Computed values

| formula | space group | system | method | four-phonon scattering fraction for heat-carrying modes at 600 K from the Boltzmann transport equation with r2SCAN+U [%] | MFP above which phonons contribute half of κL at 600 K from the Boltzmann transport equation with r²SCAN+U [nm] |
|---|---|---|---|---|---|
| Bi3FeMo2O12 | C2/c | temperature: 600 | r2SCAN+U | 15.0 | 6.6 |